First-principles data

Calculations on RbMgBi(100) surface (P4/nmm, No. 129) (12.4 Å film) with DFT-r2SCAN yield a surface energy σ of 0.4 J/m².

Calculations on the (11-20) surface of Pt2AuCu (P63/mmc) (6.9 Å film) with EAM (force field) yield a surface energy σ of 2.0 J/m².

Calculations on Sr2V2O7(110) surface (C2/m, No. 12) (17.6 Å film) with DFT-HSE06 yield a surface energy σ of 0.5 J/m².

With DFT-HSE06, we obtain for the (100) surface of YPd3Au4 (Immm) (5.9 Å film) (remark: doubtful: it includes the strain energy of another functional's geometry) a surface energy σ of 1.3 J/m².